formula	space group	case	theory	remark	result
Y3Sc2InAs6	P3m1, trigonal	-	r2SCAN+SOC	-	calculated band gap 0.0 eV
La2RuAlO6	P4/mmm	-	PBE	-	magnetic moment 0.1 μB/atom
MgZnGeSb2	P-6m2, hexagonal	external pressure of 1.5 GPa	LDA	-	calculated band gap 0.0 eV
ordered Hf0.6Zr0.4Se2	P-3m1, trigonal	-	MACE-MPA-0+D3(BJ) (machine-learned potential)	-	elastic constant C44 12.03 GPa; Poisson's ratio (Hill average) 0.181
ordered Sn0.5Si0.25Ge0.25O2	P1, triclinic	(010) plane strained biaxially by -0.8%	r2SCAN	-	volume 18 Å³/atom
Ba2FeMoSe6	I4/m, tetragonal	external pressure of 4.5 GPa	PBEsol	doubtful	magnetic moment 0.2 μB/atom
Na2O	Pnma	+3% uniaxial strain along [100]	PBE	-	longest distance from Na to its first shell of neighbours 2.555 Å; mean transverse strain -0.724 %
ordered Sn0.125Ge0.125Si0.75	Pm, monoclinic	+1.5% uniaxial strain parallel to [010]	PET-MAD-S 1.6 (machine-learned potential)	-	energy relative to the unstrained cell 1.694 meV/atom; uniaxial stress, positive in tension 1.663 GPa